Calculated properties

crystal; case; theory; remark; result
aqueous equilibrium [Al(H2O)6]³⁺ + C6H6NO6³⁻ ⇌ [Al(C6H6NO6)(H2O)2] + 4 H2O; ligand, in any protonation state: nitrilotriacetate; LC-ωPBE-D3(BJ)/SMD//B3LYP-D4 with no outer waters; "the same calculation in ωB97M-V/SMD missed its lab check; the method's mean absolute error on like measurements is 8.8 log units"; log10 of the stability constant at 25 °C 49.3
an isolated pair of neutral Ru and Pb atoms; lowest electronic state found, head-on collision, by centre-of-mass energy; scalar-relativistic MP2; "not checked against measurements; lacks spin-orbit coupling, which matters here; less sure, as one determinant describes the pair poorly"; minimum approach distance at an energy of 30 eV 1.520 angstrom